First-principles data

crystal & symmetry & system & functional & net magnetization [Bohr magnetons per atom] \\
\hline
Ni$_2$Co$_3$IrRu$_2$ & Pmmm & +0.75% biaxial strain in the (001) plane & PBEsol & 0.7 \\